Simulation summary

According to LAK on r²SCAN geometries, an O atom (bonded to 3 In at 2.08 to 2.13 Å) in amorphous InGaZnO4 (defect-free, quenched sample 6) (remark: such values missed their lab check; a learned potential made the glass) has a C_Q (e²qQ/h) of ¹⁷O of 4.89 MHz.